First-principles data

[MS-PBEl] YZrZn2 [P4/mmm], (110) surface, 9.6 Å film (remark: doubtful: it includes the strain energy of another functional's geometry): surface energy = 1.24 J/m²
[HSE12s] RhAg8 [I4/mmm], (110) surface, 12.0 Å film: density of states within about 0.2 eV of the Fermi level = 0.303 states/eV per atom
[mBEEF] monoclinic FeTlS2(1 0 0) surface [C2/m], 5.0-Å-thick slab: work function = 4.48 eV
[MS-PBEl] YAg2In [Fm-3m], (110) surface, 9.7 Å film: work function = 3.75 eV